{"formula": "Fe-Pb compound FePb", "sg": "#191", "xc": "TM", "formation energy per atom [eV atom⁻¹]": 0.33}
{"formula": "calcium molybdenum selenide CaMoSe4", "sg": "#88", "xc": "GW (G0W0 from HSE06)", "computed energy band gap [eV]": 1.08}
{"formula": "Sc-Pt-Zn compound ScPt2Zn", "sg": "#139", "xc": "HSE06", "bulk modulus K [GPa]": 169}
{"formula": "cesium sodium gold oxide Cs2NaAuO", "sg": "#123", "xc": "PBEsol+D3", "formation energy per atom [eV atom⁻¹]": -0.76}
{"formula": "nickel silicide Ni5Si", "sg": "#65", "xc": "GGA-PBEsol", "density of states N(E) averaged over approximately EF ± 0.4 eV [states/eV per atom]": 1.144, "DOS spin polarization near EF [%]": -14.56, "highest zone-center phonon frequency of the computed cell [cm⁻¹]": 341.6, "highest spin moment of any atom [μ_B]": 0.170}
{"formula": "ordered Ga0.5Al0.5P0.25Sb0.75", "sg": "#8", "xc": "OFR2", "computed lowest direct band-gap energy E_dir [eV]": 0.570}
{"formula": "Ta-V-W compound Ta3VW4", "sg": "#123", "xc": "WC", "computed energy band gap [eV]": 0.00}
{"formula": "Si5C2Ge3", "sg": "R3m", "case": "at 2 GPa", "xc": "r²SCAN", "ΔV/V0 [%]": -1.916}
{"formula": "barium lutetium telluride BaLuTe2", "sg": "#166", "xc": "GGA-PBEsol", "C13 [GPa]": 40.97, "C33 [GPa]": 73.60, "C44 [GPa]": 43.94, "free-carrier plasma energy averaged over all directions [eV]": 3.989, "intraband plasma energy for polarisation parallel to the basal plane [eV]": 4.146, "c-axis Drude plasma frequency [eV]": 3.655}
{"formula": "lanthanum silver gallium sulfide LaAg2GaS4", "sg": "#82", "xc": "HSE12s", "lowest zone-centre optic mode frequency (negative when imaginary) [cm⁻¹]": 35.49}
{"formula": "W-Co-Pt compound W2CoPt", "sg": "#25", "xc": "r²SCAN", "λe-ph": 0.285, "electronic mean free path ℓ at 300 K [nm]": 8.552}
{"formula": "HfPd5", "sg": "Cmmm", "case": "on the lattice of VPd5", "xc": "r²SCAN", "lowest zone-centre optic mode frequency (negative when imaginary) [cm⁻¹]": 123.6}